Simulation summary

Within rev-vdW-DF2, NH3* → NH2* + H* on EtCp-precovered Ir(111) (1.2 EtCp/nm²) (in-plane cell area 1.61 nm²) (remark: this method missed its lab check on clean surfaces' barriers; any barrier to entering the layer is left out) is found to have a transition-state energy relative to the gas-phase reactant of 0.16 eV.
A C atom (bonded to 3 H and C; one of 3 alike) of intact adsorbed tBuCOOH on (110) surface of molybdenum with a 2×1 superstructure of oxygen in threefold hollows at half-monolayer coverage (at a coverage of 0.89/nm²) was studied in r2SCAN on r2SCAN+rVV10 geometries (remark: the hole is probably overscreened in this small cell; a charge-transfer final state, so the main line may lie higher), where its Bader charge on core-ionised C, counting the hole's positive charge equals -1.12 e and its adsorbate Bader electron gain in the core-hole state (overstates charge transfer) equals 0.47.
Within DFT (PBEsol), a 2-atom Rh cluster on the bare α-MoO3(010) surface (before reaction with the surface) (remark: the same calculation in r2SCAN+rVV10 missed its lab check; an atom lies within the surface) is found to have an energy of the heaped or upright form less the flat-lying form of 0.12 eV.
Al/Sc-terminated Al3Sc(111) with adsorbed cyclo-C(C)CCHCHCH was studied in r2SCAN+rVV10//rev-vdW-DF2 (remark: the same calculation in rev-vdW-DF2 missed its lab check), where its formation energy relative to CH4(g) and H2(g) equals 8.28 eV.
Within ωB97X-D3(BJ), gaseous Te(iPr)2⁻ (doublet, in loosely held pieces, anion of: diisopropyltellurium) (remark: the ion is at best metastable) is found to have a shortest d(Te–C) of 2.166 Å.
SiF2 adsorbed on Ni/Si-terminated NiSi(010) (axes b < a < c) was studied in rev-vdW-DF2 (remark: this method missed its lab check; some starts fell apart, so it may be short-lived), where its Ead (negative = bound) equals -2.17 eV and its reaction energy to form it from the gases HF, SiH4 and H2 equals -3.26 eV.
An inhibitor layer of hexafluoroacetylacetone (enol) (bound by Hhfac + OH* → C5HO2F6* + H2O) on methylated amorphous SiO2 with 2.8 × 10¹⁴ Si-CH3/cm² and 1.4 × 10¹⁴ OH/cm² (SiOCH model) (A = 1.45 nm² per cell) was studied in r2SCAN+rVV10 (remark: this method missed its lab check on layers' densities and losses; another form might fill its gaps; one patch of a glass that a learned potential made; the slab may have a lower form; this layer may not form), where its saturation uptake per unit area, until sites run out or further molecules gain over 0.6 eV less than the first equals 0.7 molecules per nm².
Within harmonic transition-state theory on r2SCAN+rVV10//rev-vdW-DF2, CH3N_ads → CH2N_ads + H_ads on silicon-terminated Mo5Si3(110) (remark: the same calculation in rev-vdW-DF2 missed its lab check on barriers) is found to have a lg(k_fwd/s⁻¹) at 200 °C of 2.3, a lg(k_fwd/s⁻¹) at 300 °C of 4.1, a lg(k_fwd/s⁻¹) at 400 °C of 5.4 and a log10 of the reverse rate constant in s⁻¹ at 300 °C, per site at unit coverages of 6.0.